Simulation summary

Compound	Space group	Theory	Formation energy [eV per atom]
Fe₉O₁₀	P1̄, No. 2	r2SCAN+U	-1.47
TiSnO₄	Cmmm, No. 65	DFT (r2SCAN)	-2.57